Computed values

formula	space group	case	experiment	functional	remark	result
Fe1 P1 S1	P21/c	temperature: 300	-	Boltzmann equation in PET-MAD, on a structure that the potential relaxed and DFT didn't	-	MLIP-BTE ⟨κ_lat⟩ at 300 K 67.74 W/(m K); lattice thermal conductivity along the most conductive direction at 300 K from the Boltzmann transport equation with a machine-learned potential 69.78 W/(m K); lowest directional lattice thermal conductivity at 300 K from the Boltzmann transport equation with a machine-learning interatomic potential 66.36 W/(m K); ratio of maximum to minimum directional lattice thermal conductivity at 300 K from the Boltzmann transport equation with a machine learning interatomic potential 1.05; direction-averaged LTC in the isotopically pure limit at 300 K (MLP-based phonon BTE) 71.32 W/(m K); mean relative phonon linewidth at 300 K (BTE, machine-learning potential) 0.1 %
Dy1 Li1 O6 Ti2	R3	-	-	HSE	4f levels left out	computed bandgap energy 4.8 eV
F1 Rb3 Te1	Pm-3m	-	-	an optimally tuned hybrid (PBE-based)	-	tuned amount of Fock exchange in the short range 41.5 %; spread Ω of the Wannier function used in the optimal tuning 3.48 Å²
Ba1 Rh2	Fd-3m	-	-	r²SCAN	-	volumetric mass density 9.39 g/cc; decomposition energy (negative if stable) 15 meV atom⁻¹; E_coh per atom 4.46 eV/atom; N(EF) 0.81 per eV per atom
F1 N1 Th1	R-3m	-	-	r²SCAN	-	net spin moment 0.0 μ_B/atom
H2 K1 Na1	I-4m2	-	-	r²SCAN+rVV10	-	volume 18 Å³ per atom
Cs1 O1 Tl1	P3m1	-	-	r²SCAN	-	r2SCAN electronic dielectric constant 5.40
orthorhombic perovskite MgTiO3	Pnma	-	MgTiO3 (R-3): band gap = 3.7 eV (298 K)	r²SCAN+U	-	computed smallest direct band-gap energy Eg,dir 3.03 eV
Hg1 I4 Li2	P-4m2	-	-	HSE	-	E_f -0.9 eV/atom
B2 Cl1 K2 Na1 O10 Si3	P1	-	-	r²SCAN	-	net spin moment 0.0 μ_B/atom
C1 I1 La1	C2/m	-	-	r²SCAN+rVV10	-	transport spin polarisation Pt (negative for minority spin) 0.0 %; vF (rms) 4.60 10⁵ m/s; minimum plasma energy ħω_p over all directions 0.32 eV; ρλ figure of merit 43.5 10⁻¹⁶ Ω m²; best-axis resistivity scaling figure of merit ρ0 × λ 22.8 10⁻¹⁶ Ω m²; intraband plasma frequency maximised over crystal directions 3.55 eV
VO2F	Pna21	-	-	r²SCAN+rVV10	-	volume 12 Å³ per atom